First-principles data

* RbSbTe2 in R3m, (11-20) surface, 4.4 Å film: DFT (PBEsol) surface energy per unit area 0.19 J/m2
* orthorhombic CuLa3(100) surface in Pnma, 3.5 Å film: HISS (remark: doubtful: it includes the strain energy of another functional's geometry) surface energy per unit area 0.98 J/m2
* zircon-type VYbO4(110) surface, 4.9 Å film: PET-OMat-S (machine-learned potential) surface energy per unit area 0.72 J/m2
* CsRb4Br5 in I4/mmm, (100) surface, 9.8 Å film: DFT (PBEsol) surface energy per unit area 0.19 J/m2
* Ta2Mo in P-3m1, (11-20) surface, 9.1 Å film: r²SCAN+SOC (remark: doubtful: it includes the strain energy of another functional's geometry) surface energy per unit area 2.70 J/m2
* monoclinic Mo2Nb6Hf(100) surface in C2/m, 9.8 Å film: r²SCAN+SOC (remark: doubtful: it includes the strain energy of another functional's geometry) surface energy per unit area 2.91 J/m2
* hexagonal Mn2Ge(10-10) surface in P-62m, 16.7 Å film: DFT (PBEsol) surface energy per unit area 2.03 J/m2
* tetragonal Al4PtIr3(110) surface in P4/mmm, 4.1 Å film: PET-MAD-S 1.6 (machine-learned potential) surface energy per unit area 2.21 J/m2
* tetragonal Rh2W(101) surface in I41/amd, 7.6 Å film: BEEF-vdW (remark: doubtful: it includes the strain energy of another functional's geometry) surface energy per unit area 3.02 J/m2
* tetragonal Zn2La4O(001) surface in I4/mmm, 7.3 Å film: DFT (r2SCAN) surface energy per unit area 0.72 J/m2
* TiVZn4 in P4/mmm, (110) surface, 3.8 Å film: WC (remark: doubtful: it includes the strain energy of another functional's geometry) surface energy per unit area 2.04 J/m2
* trigonal Pd2Te3(10-10) surface in P-3m1, 7.1 Å film: hybrid DFT (HSE06) (remark: doubtful: it includes the strain energy of another functional's geometry) surface energy per unit area 0.21 J/m2
* monoclinic HgCd3S3Se(010) surface in Cm, 4.2 Å film: DFT (PBEsol) surface energy per unit area 0.28 J/m2
* ZnInPS in R3m, (11-20) surface, 16.0 Å film: DFT (r2SCAN) surface energy per unit area 0.55 J/m2
* tetragonal SnLaSe(100) surface in P4/nmm, 12.5 Å film: HSE12 (remark: doubtful: it includes the strain energy of another functional's geometry) surface energy per unit area 0.88 J/m2
* tetragonal ZnNiCoTi(100) surface in I-4m2, 7.7 Å film: vdW-DF-C09 (remark: doubtful: it includes the strain energy of another functional's geometry) surface energy per unit area 2.85 J/m2
* Pd2Au3Sn2 in C2/m, (010) surface, 3.5 Å film: hybrid DFT (HSE06) (remark: doubtful: it includes the strain energy of another functional's geometry) surface energy per unit area 0.94 J/m2
* trigonal Cs2Sb2Al2O7(10-10) surface in P-3m1, 9.9 Å film: DFT (r2SCAN) surface energy per unit area 1.11 J/m2
* orthorhombic Ir2LaSrGe4(010) surface in Amm2, 11.0 Å film: PET-OMAD-S (machine-learned potential) surface energy per unit area 1.01 J/m2
* CePdAl3 in I4mm, (100) surface, 8.5 Å film: r²SCAN+D3(BJ) surface energy per unit area 1.72 J/m2
* Zr8N2O in C2/m, (010) surface, 11.5 Å film: MACE-MPA-0 (machine-learned potential) surface energy per unit area 1.88 J/m2
* cubic GaRhVTi(110) surface in F-43m, 10.8 Å film: DFT (r2SCAN) surface energy per unit area 2.21 J/m2
* monoclinic ZnAgPd3(001) surface in C2/m, 14.1 Å film: hybrid DFT (HSE06) (remark: doubtful: it includes the strain energy of another functional's geometry) surface energy per unit area 1.23 J/m2
* rhombohedral Cu3NiCo(11-20) surface in R3m, 5.0 Å film: DFT (PBEsol) surface energy per unit area 2.30 J/m2